Computed values

* C15H9BrMnN3O3 (#2): r2SCAN+SOC hole-band spin splitting 0.00 meV, VB spin-splitting coefficient α 0.00 eV Å, conduction-band spin splitting Δ_c 0.00 meV, conduction band spin splitting parameter α_c 0.00 eV Å
* Ta2Nb4Si3C3 (C2/c): DFT (r2SCAN) zz component of the Ta electric-field-gradient tensor in its principal axis system 1.57 ×10²¹ V/m², quadrupole asymmetry parameter for tantalum 0.30, magnitude of the Ta quadrupole coupling constant 120 MHz, highest pure quadrupole resonance frequency of tantalum 25.5 MHz